At the HSE06 level, In<sub>Hf</sub> in ferroelectric orthorhombic HfO<sub>2</sub> (remark: some electrons of In_Hf(-3) may be the host's own; the host may rearrange around In_Hf(-3); shallow levels aren't counted) shows a lowest stable charge of -3 e.